With HSEsol, we obtain for the neutral point defect Pt(V) in VRuCoPt (Pmmm) (32-atom cell) a near-Fermi-level density of states (DOS, window half-width ≈ 0.4 eV) of 0.508 states/eV per atom. With r²SCAN+D3(BJ), we obtain for Zn2Ga3Al6 (R-3m) a near-Fermi-level density of states (DOS, window half-width ≈ 0.4 eV) of 0.311 states/eV per atom. Calculations on CaZnAl (C2/m) with BEEF-vdW yield a near-Fermi-level density of states (DOS, window half-width ≈ 0.4 eV) of 0.484 states/eV per atom. Calculations on the point defect Ti(Zr) in ZrNi2Si2 (I4/mmm) (1 in 5) with SG4 yield a near-Fermi-level density of states (DOS, window half-width ≈ 0.4 eV) of 0.631 states/eV per atom. With HSE06, we obtain for zirconium dodecaboride (Fm-3m) a near-Fermi-level density of states (DOS, window half-width ≈ 0.4 eV) of 0.086 states/eV per atom. With PBEsol, we obtain for a neutral Pd vacancy in RuPt6Pd (P4/mmm) (32-atom cell) a near-Fermi-level density of states (DOS, window half-width ≈ 0.4 eV) of 1.425 states/eV per atom. With PBEsol, we obtain for La4RuCu2Au (Pmm2) a near-Fermi-level density of states (DOS, window half-width ≈ 0.4 eV) of 0.823 states/eV per atom, a shear modulus (VRH average) of 17.09 GPa, an E_Hill of 47.06 GPa, a max. Γ phonon freq. (computed cell) of 149.0 1/cm, a La4RuCu3–La4RuAu3 mixing energy (Pmm2 endmembers as reference) of 8.987 meV/atom and a Hill-averaged Poisson ratio of 0.377. Calculations on a neutral Pt vacancy (next to 3 Mo and 9 Pt) in MoPt5 (P-62m) (36-atom cell) with MGGAC yield a near-Fermi-level density of states (DOS, window half-width ≈ 0.4 eV) of 0.964 states/eV per atom. Calculations on TiTaCo2Al4 (Pmm2) with r²SCAN yield a near-Fermi-level density of states (DOS, window half-width ≈ 0.4 eV) of 0.458 states/eV per atom. With MS-PBEl, we obtain for Y substituting for Zr (site 2 of 3) in Zr3TiSb2As2 (P3m1) (1 in 12) a near-Fermi-level density of states (DOS, window half-width ≈ 0.4 eV) of 0.387 states/eV per atom. Calculations on the neutral point defect V(Ti) (site 4 of 4) in ZrNbTi6Si8 (P2/m) (32-atom cell) with LDA yield a near-Fermi-level density of states (DOS, window half-width ≈ 0.4 eV) of 0.637 states/eV per atom. Calculations on HfZrIr2Ni2 (Pm) with r²SCAN yield a near-Fermi-level density of states (DOS, window half-width ≈ 0.4 eV) of 0.701 states/eV per atom and a HfIrNi–ZrIrNi mixing energy (Cmcm endmembers as reference) of 0.755 meV/atom. Calculations on Rh2NiInB (P4/mmm) with r²SCAN+rVV10 yield a near-Fermi-level density of states (DOS, window half-width ≈ 0.4 eV) of 0.349 states/eV per atom. Calculations on Ni6TiSi3Ge (Amm2) with r²SCAN-L yield a near-Fermi-level density of states (DOS, window half-width ≈ 0.4 eV) of 0.553 states/eV per atom. With r²SCAN, we obtain for RhPt2Zn (Cmmm) a near-Fermi-level density of states (DOS, window half-width ≈ 0.4 eV) of 0.715 states/eV per atom. With optB88-vdW, we obtain for a neutral Zr-on-Pd antisite in Zr2Nb2Pd (I4/mmm) (25-atom cell) a near-Fermi-level density of states (DOS, window half-width ≈ 0.4 eV) of 1.081 states/eV per atom. Calculations on the point defect Sn(Si) in nickel monosilicide (Pmmn) (1 in 16) with LDA (remark: doubtful: the cells may differ in a second way, such as a distortion that only some of them made, so their differences needn't come from the stated change) yield a near-Fermi-level density of states (DOS, window half-width ≈ 0.4 eV) of 0.318 states/eV per atom. Calculations on Pd substituting for Cu in BaCuSi (P-6m2) (1 in 12) with LDA yield a near-Fermi-level density of states (DOS, window half-width ≈ 0.4 eV) of 0.740 states/eV per atom. With HSEsol, we obtain for Li substituting for Au in δ-AuSn (P63/mmc) (1 in 16) (remark: doubtful) a near-Fermi-level density of states (DOS, window half-width ≈ 0.4 eV) of 0.274 states/eV per atom. With LDA, we obtain for the point defect P(N) in W3Ni2N (P4132) (1 in 4) a near-Fermi-level density of states (DOS, window half-width ≈ 0.4 eV) of 0.614 states/eV per atom. With mBEEF, we obtain for the point defect Ru(Ir) (site 1 of 2) in Ti2MnIr2NiAl2 (P-4m2) (1 in 8) a near-Fermi-level density of states (DOS, window half-width ≈ 0.4 eV) of 0.431 states/eV per atom. Calculations on the neutral point defect Al(Cu) (next to 6 Al, 4 Cu and 2 Ni) in NiCu5Al4 (Cm) (30-atom cell) with LDA yield a near-Fermi-level density of states (DOS, window half-width ≈ 0.4 eV) of 0.286 states/eV per atom. With PBEsol, we obtain for the neutral point defect Co(Ni) in Y2CoNiB2N2 (P-4m2) (32-atom cell) a near-Fermi-level density of states (DOS, window half-width ≈ 0.4 eV) of 0.290 states/eV per atom. Calculations on LaCuP (Cmcm) with PBEsol yield a near-Fermi-level density of states (DOS, window half-width ≈ 0.4 eV) of 0.611 states/eV per atom.